Calculations on the etch step (*Si)2(*SiF)SiF + H2O(g) → (*Si)2(*SiF)Si(OH) + HF(g) (H2O replacing F) on Si(100)-(2×1):F with one F per dimer atom (1.18 nm² cell) with transition-state theory on HSE06-D3(BJ)//r2SCAN+rVV10 (remark: r2SCAN+rVV10 missed its lab check on barriers) yield a log base 10 of the number of barrier crossings per second per open site from the gas at 25 °C and 1 Torr of -8.6, a log base 10 of the number of barrier crossings per second per open site from the gas at 250 °C and 1 Torr of -3.9, a log base 10 of the number of barrier crossings per second per open site from the gas at 600 °C and 1 Torr of -1.3, a log10 of the rate constant in s⁻¹ for reaction from the adsorbed state at 25 °C of -6.5, a log10 of the rate constant in s⁻¹ for reaction from the adsorbed state at 250 °C of 1.5 and a log10 of the rate constant in s⁻¹ for reaction from the adsorbed state at 600 °C of 5.7.

With ωB97X-D3(BJ), we obtain for gaseous SnMe3(OH)⁺ (doublet, cation of: hydroxotrimethyltin) a largest carbon–tin–oxygen bond angle of 115 °.

With LC-ωPBE-D3(BJ)/SMD//B3LYP-D4, we obtain for the aqueous-phase reaction of HF plus H3PO4 with the low-k SiCOH model cluster Si(CH3)(OH)2–OSiH3 that breaks the Si–O bond (3 further explicit waters, etchant at 1 mol/L, its parts already together, associative path) (remark: this method missed its lab check; in ωB97M-V/SMD it lies below a neighboring minimum, so is no barrier from that side) a G(TS2) − G(separated reactants) for H transfer at 25 °C of 54.5 kJ mol⁻¹ and a ΔG‡ for Si-O bond cleavage via TS3 measured from the separated reactants at 25 °C of 59.5 kJ mol⁻¹.

With DFT-HSE06, we obtain for near-interfacial V_O in an amorphous Al2O3/In3GaZn2O8 bilayer, both layers amorphous (0.4 Å into the amorphous In3GaZn2O8 from interface 1) (remark: one site in one model; one charge is only metastable; the glass itself may hold the carrier; a lower structure may be missing; this method missed its lab check) an E_t − E_v (+2/0), a-In3GaZn2O8 of 3.01 eV.

With HSE06 on r2SCAN geometries, we obtain for an O atom (bonded to 2 In and 1 Ga at 1.86 to 2.29 Å) in amorphous oxide of In and Ga in the atomic ratio 2:1 (defect-free, quenched sample 1) (remark: such values missed their lab check; a learned potential made the glass) a ¹⁷O NMR quadrupolar coupling parameter C_Q of 6.00 MHz.

With transition-state theory on r2SCAN+rVV10, we obtain for the reaction PH2* → PH* + H* (decomposition of an adsorbed fragment; the group's H moves to a surface Si atom that is two bonds from its site, and its P atom bonds to a surface Ge atom that is two bonds from its site) at the two atoms of one dimer (Si-PH2 and Si-H) on otherwise clean Si0.5Ge0.5(001)(2×1) of an unrelaxed epilayer lattice-locked to silicon, −2.0% biaxial strain (2.36 nm² cell) (remark: this method missed its lab check on barriers; a state with two lone dangling bonds may have a lower, spin-polarized form; one random arrangement of the alloy; the reference surface relaxed to a lower form) a log10 k (k in s⁻¹) at 400 °C of 6.4, a log10 k (k in s⁻¹) at 600 °C of 7.8, a log10 k (k in s⁻¹) at 800 °C of 8.7 and a log10 k (k in s⁻¹) at 1000 °C of 9.4.

With HISS, we obtain for low-density amorphous InGaZnO4 (5.53 g/cm³) with one O atom replaced by N (at an O site originally bonded to Ga at 1.90 Å, In at 2.25 Å, In at 2.25 Å, In at 2.32 Å) (remark: a learned potential made the glass; not checked against measurements, and a related check on crystals missed; a single hole may be bound too weakly; one site in one model) a (+/0) CTL below the CBM of 0.95 eV, a (0/-) CTL below the CBM of 1.17 eV, a (+/0) CTL above the VBM of 2.47 eV and a (0/-) CTL above the VBM of 2.25 eV.

With DFT-PBEsol, we obtain for Ca-doped polar orthorhombic Hf0.5Zr0.5O2 (Pca2₁) with Ca on 3.12% of cation sites and charge-compensating vacancies on 1.56% of O sites ((001) film at -3% biaxial strain, one quasi-random Zr16Hf15CaO63 cell, single domain, axis 1 the long one and 3 along the polarization as counted from fluorite) (remark: not checked against measurements; functionals disagree widely) an effective d33 of a film clamped by its substrate, along the film normal of -0.93 pm/V.

Calculations on theta-CuGa2 (r2SCAN structure) with LAK + Boltzmann transport with a constant mean free path (remark: the same calculation in r2SCAN missed its lab check; a component's sign depends on the scattering that is assumed) yield a low-field ordinary Hall constant at 295 K for a field applied along the a direction (positive if hole-like) of -0.433 ×10⁻¹⁰ m³/C, an ordinary part of the weak-field Hall coefficient at 295 K for H//c (R_H < 0 if electron-like) of 0.719 ×10⁻¹⁰ m³/C and an orientationally averaged weak-field ordinary Hall coefficient at 295 K of -0.049 ×10⁻¹⁰ m³/C.

With DFT-r2SCAN, we obtain for N on S's site next to a vacancy of S in 2H-MoS2 [P63/mmc] (2H polytype, at the measured lattice, charge +1, C3v symmetry, local vibrational mode: the highest of 2, 2-fold degenerate) (remark: the structure may be metastable in r2SCAN) a harm. freq. of 705 1/cm, a harmonic frequency from the reduced set of displacements used to compare functionals of 707 1/cm and a harmonic LVM frequency (defect nitrogen as ¹⁵N instead of ¹⁴N) of 683 1/cm.

Calculations on the aqueous conversion of [InF(OH)(H2O)4]⁺ (octahedral, singlet) to [InF(OH)(H2O)5]⁺ (pentagonal bipyramidal, singlet) (balanced by liquid water) with ωB97M-V/SMD//B3LYP-D4 with 12 explicit outer waters and a learned potential's vibrations (remark: not checked against measurements; unsure by about 10 kJ/mol) yield a Gibbs energy change under standard-state conditions at 25 °C of 12.0 kJ mol⁻¹.

Calculations on an O atom (bonded to 3 In; 3.19 Å from the defect) at an O vacancy (charge 0; the missing O was bonded to 4 In; nearest metals In at 1.8 Å, In at 2.0 Å, In at 2.6 Å, In at 3.0 Å and In at 3.7 Å) in amorphous In2O3 (a-In2O3) with DFT-r2SCAN (remark: such values missed their lab check; a learned potential made the glass; it may ionize in a larger cell) yield a ¹⁷O NMR quadrupolar coupling parameter C_Q of 4.56 MHz and an asymmetry parameter η of the electric field gradient tensor of 0.59.

Calculations on a short-circuited TiN(111)/Hf0.5Zr0.5O2(001)/TiN(111) capacitor with a polar Pca2_1 film and Ti-terminated electrodes (8 cation planes thick, ordered alloy, rock-salt TiN strained to fit the film, abrupt single-domain model, polarization counted from cubic fluorite, polarized from bottom to top, with one O vacancy between cation planes 3 and 4 from the bottom, on a site that is fourfold in the bulk, one per 79 Å², neutral cell) with spin-polarized r2SCAN+rVV10 on geometries relaxed without spin (remark: not checked against measurements; the film became distorted at an interface) yield a formation energy of a vacancy with respect to O2 at 0 K, without correction of 6.55 eV.

With harmonic transition-state theory on rev-vdW-DF2, we obtain for the reaction CHCHC(O)CHC* + O* → CCHC(O)CHC* + OH* on Ru(0001) (remark: this method missed its lab check on barriers) a log10 of the forward rate constant in s⁻¹ at 200 °C, per site at unit coverages of -1.4, a log10 of the forward rate constant in s⁻¹ at 300 °C, per site at unit coverages of 1.2, a log10 of the forward rate constant in s⁻¹ at 400 °C, per site at unit coverages of 3.1 and a log10 of the reverse rate constant in s⁻¹ at 300 °C, per site at unit coverages of 4.7.

With r2SCAN on HSE06 geometries, we obtain for a vacancy of Sr in tetragonal SrTiO3 [I4/mcm] (charge -1, spin 1/2, about C1 symmetry, nucleus: Ti with 6 O at 1.85 to 2.08 Å, 2.08 Å from the atom with the most spin, mean of 2 alike) (remark: this charge is never the stable one; some of the distortion may be the host's own) a ⁴⁷Ti quadrupolar coupling constant of 8.33 MHz and a site spin magnetisation (Voronoi-cell integration) of -0.025 electrons.

With r2SCAN+rVV10, we obtain for ZnEt2 adsorbed on Ge(100)-(2×1), with one Cl on each dimer atom (coverage 0.78 per nm², reacted: split into ZnC2H5Cl (with Cl from the surface, unbound) and C2H5 (on Ge), 1 Zn-C bond opened) (remark: not checked against measurements; other products may be lower) an energy change on reactive adsorption of the gas-phase molecule (negative if exothermic) of -1.69 eV.

Calculations on the reaction MoH2(Cp)* → MoH2* + (Cp)* on Mo(110) with harmonic transition-state theory on r2SCAN+rVV10//rev-vdW-DF2 (remark: the same calculation in rev-vdW-DF2 missed its lab check on barriers) yield a log10(k_f/s⁻¹) at 200 °C of 9.2, a log10(k_f/s⁻¹) at 300 °C of 9.8, a log10(k_f/s⁻¹) at 400 °C of 10.2 and a log10 of the reverse rate constant in s⁻¹ at 300 °C, per site at unit coverages of 10.3.

With DFT-r2SCAN, we obtain for P incorporated on the Ga sublattice in wurtzite GaN (charge +2, C3v symmetry, local vibrational mode: the 5th highest of 5, in a phonon gap) a fraction of the mode's kinetic energy localized on the defect's P atom of 0.30, a mode kinetic energy fraction on N at 1.70 Å from the defect P atom (higher value of 2 such neighbors) of 0.12, a mode kinetic energy fraction on N at 1.69 Å from the defect P atom (higher value of 2 such neighbors) of 0.09, a mode kinetic energy fraction on N at 1.69 Å from the defect P atom (lower value of 2 such neighbors) of 0.08, a mode kinetic energy fraction on N at 1.70 Å from the defect P atom (lower value of 2 such neighbors) of 0.08 and an angle between the c axis and the displacement of the defect P atom of 13 °.

Calculations on a Ga atom (neighbours O at 1.83, 1.89, 1.89 and 2.06 Å; nearest metal In at 2.96 Å; 1.69 Å from the defect) at an O vacancy (charge +1; the missing O was bonded to 3 In and 1 Ga; nearest metals Ga at 1.7 Å, In at 1.9 Å, In at 2.4 Å, In at 3.2 Å and Ga at 3.4 Å) in amorphous oxide of In and Ga in the atomic ratio 3:1 with DFT-r2SCAN (remark: a learned potential made the glass; it may ionize in a larger cell; this form is never the stable one in HSE06) yield a s-orbital spin population in the atom's PAW sphere of 0.041 electrons, a n_p↑ − n_p↓ within the atomic PAW sphere of 0.046 electrons and an on-site d spin population (PAW sphere) of 0.010 electrons.

Calculations on the reaction Si-CH3 + NH3 → Si-NH2 + CH4 of one molecule with one Si-CH3 bond in carbon-doped oxide (SiCOH) with two CH3 for every three Si (amorphous Si27C18O45H54 model) (at one 1.83 Å bond picked for a low transition state, with the attacked Si bonded to 3 O and 1 C, and the leaving C to 3 H and 1 Si at angles of 110°, 110° and 112° to the bond, in the product) with r2SCAN+rVV10 (remark: the glass is a bond-switching model) yield a distance of the molecule's nitrogen atom from the attacked silicon atom of 1.68 angstrom.

With harmonic transition-state theory on RPBE//rev-vdW-DF2, we obtain for the reaction IrCl3* + BH2* → IrCl2* + BH2Cl* on Ir(111) (remark: a bond is so stretched that an adsorbate may be little more than its pieces; only an estimate, as no saddle converged; further bonds break past the saddle) a log10 of the reverse rate constant in s⁻¹ at 300 °C, per site at unit coverages of 3.7.

Calculations on a Zn atom (neighbours O at 1.89, 1.94, 1.99 and 2.02 Å; nearest metal Ga at 3.05 Å; 3.98 Å from the defect) at an O vacancy (charge +2; the missing O was bonded to 3 In and 1 Zn; nearest metals Zn at 2.1 Å, In at 2.5 Å, In at 2.8 Å, In at 2.9 Å and Zn at 3.2 Å) in amorphous InGaZnO_x (In/Ga/Zn molar ratio 5/1/3) with LAK on r2SCAN geometries (remark: such values missed their lab check; a learned potential made the glass; includes a lasting rearrangement of the glass; the sign means little, as η is near 1) yield a C_Q(⁶⁷Zn) of -18.7 MHz and an asymmetry parameter η of the electric field gradient tensor of 0.94.

Calculations on the band of the bend of OH bonded to Si (mixed with the Si-O stretch of OH bonded to Si; motion of the slab's own bonds; 4 modes per cell) at the reacting site before the step O-H* + SiMe2(NMe2)2 → O-SiMe(NMe2)2* + CH4 on hydroxylated (101) face of α-cristobalite SiO2 with 4.9 OH nm⁻² present as single silanols (1.6 nm² cell) with r2SCAN+rVV10 (remark: such values missed their lab check in r2SCAN+rVV10) yield a harmonic vibrational frequency (intensity-weighted average) of 959 1/cm and a harmonic band position after H → D exchange of 733 1/cm.

Calculations on the band of the skeletal bend at Si bonded to two C, N and O (the lower in wavenumber of 2 such; 2 modes per cell) at the reacting site after the step O-H* + SiMe2(NMe2)2 → O-SiMe2(NMe2)* + HNMe2 on OH-covered monoclinic HfO2(-111) (2.3 terminal OH nm⁻², 2.3 bridging OH nm⁻²) (1.3 nm² cell) with rev-vdW-DF2 (remark: not checked against measurements; the product may have lower forms; less sure, as it couples to atoms that were held) yield an I_IR per cell (E ⊥ surface) of 1.5 km/mol.

With r2SCAN+rVV10, we obtain for Sr-doped polar orthorhombic HfO2 (Pca2₁) with Sr on 3.12% of cation sites and charge-compensating vacancies on 1.56% of O sites ((111) film at -1% biaxial strain, one quasi-random Hf31SrO63 cell) a V per cation of 32.97 Å^3, a mean polar shift of the anions from ideal fluorite positions of 0.289 angstrom and an in-plane film stress, averaged over the two in-plane directions (tensile > 0) of -4.0 GPa.

Calculations on *CH2NC → *CH2 + *CN on β-Mo2N(001) (Mo/N-terminated) with optB88-vdW//rev-vdW-DF2 (remark: not checked against measurements; the program warned about an electronic state) yield a surface reaction energy ΔE, each adsorbate in its own cell of -0.30 eV.

Calculations on an adlayer of atomic O on Ni/Si-terminated NiSi(010) (axes b < a < c) (1.16 nm² cell) with RPBE//rev-vdW-DF2 (remark: not checked against measurements) yield an adlayer formation energy per adsorbate at 0.9/nm², with gas-phase O2 as the reference state of -3.25 eV and an adlayer formation energy per adsorbate at 3.5/nm², with gas-phase O2 as the reference state of -3.24 eV.

With DFT-r2SCAN, we obtain for Ag at the Cu(111)/3C-SiC(111) coincidence interface with Si-terminated SiC (substituting for Cu 1.0 Å from the interface plane, one solute atom per 0.72 nm², matched at 13:9 surface cells, rotated by 13.9°, SiC strained by -1.4% and -1.4%) (remark: not checked against measurements; an idealized interface, with no sites tried inside the SiC) a segregation energy relative to a substitutional site in bulk Cu (negative = favorable segregation) of -0.06 eV.

Calculations on the fluorine–indium neutral-atom pair in isolation (lowest electronic state found, head-on collision, by centre-of-mass energy) with scalar-relativistic Hartree-Fock (remark: not checked against measurements) yield a distance of closest approach at 1 eV of 1.521 angstrom, a distance of closest approach at 3 eV of 1.469 angstrom, a distance of closest approach at 10 eV of 1.347 angstrom, a distance of closest approach at 30 eV of 1.177 angstrom, a distance of closest approach at 100 eV of 0.930 angstrom and a distance of closest approach at 300 eV of 0.695 angstrom.

With r2SCAN+rVV10, we obtain for antipolar o-ZrO2 (Pbca) with 6.25% of cation sites occupied by Y and 6.25% by Ta (clamped to the polar phase's (001) plane at 0% biaxial strain, in its own lowest orientation, one quasi-random Zr28Y2Ta2O64 cell) a V per cation of 33.70 Å^3 and an in-plane film stress, averaged over the two in-plane directions (tensile > 0) of -0.4 GPa.

With DFT-r2SCAN, we obtain for interstitial Ir in 4H-SiC [P63mc] (net spin 0 μB at charge +1 and 1 μB at charge 0) (remark: this method missed its lab check) a (+/0) CTL above the VBM of 1.36 eV and a (+/0) CTL below the CBM of 1.24 eV.

Calculations on an O atom (bonded to 3 In and 1 Ga; 3.67 Å from the defect) at an O vacancy holding two H (charge 0; as two H on metals; the missing O was bonded to 2 In and 2 Zn; nearest metals Zn at 2.0 Å, In at 2.1 Å, In at 2.2 Å, Zn at 2.5 Å and Zn at 3.4 Å) in amorphous InGaZnO_x (In/Ga/Zn molar ratio 2/1/1) with HSE06 on r2SCAN geometries (remark: such values missed their lab check; a learned potential made the glass) yield a ¹⁷O NMR quadrupolar coupling parameter C_Q of 3.29 MHz.